Calculated properties

| Formula | Case | Theory | Remark | Mean Bader charge of the Si bonded to it (before the kick) [e] |
|---|---|---|---|---|
| Si(100)(2×1) with H–Si–Si–H dimers after replacement of H by Cl to a coverage of 6.8 × 10¹⁴ atoms/cm² | recoil ejection of Cl from the surface, kick along the outward normal to the Cl atom, which has 1 Cl-Si bond to the surface and is outermost, 1.18 nm² cell at 0 K | r2SCAN | Bader's method divides the host's own bonds unreliably | 0.67 |